Computed values

At the r²SCAN level, V2Pd6Zn (Fmmm) shows a ⟨V_Bader⟩(V) of 9.8 Å³, a ⟨V_Bader⟩(Pd) of 16.8 Å³ and a ⟨V_Bader⟩(Zn) of 11.2 Å³.

According to r2SCAN with spin–orbit coupling, CsNa₄Br₅ (cesium sodium bromide) (C2/m) has a VB spin splitting of 0.00 meV, a coefficient α of the SOC-induced valence-band spin splitting of 0.00 eV Å, a conduction-band spin splitting of 0.00 meV and a conduction band spin splitting parameter α_c of 0.00 eV Å.